First-principles data

With evGW0 from r2SCAN, we obtain for In2O3 [Pbcn] a least direct gap by evGW0 of 2.81 eV. Measurements on In2O3 (bixbyite, Ia-3) find a band gap of 2.9 eV.
Calculations on tetragonal Ba₅O₄ [I4/m, tetragonal] with r2SCAN+rVV10 yield an elongation of the equilibrium shape of 1, a flatness of the equilibrium shape of 1.07, a share of the equilibrium shape on its main form of face of 28 %, a mean surface energy of the equilibrium shape of 0.442 J/m², a formation energy of a 5 nm particle of -2.369 eV per atom and a sphericity of the equilibrium shape of 0.93.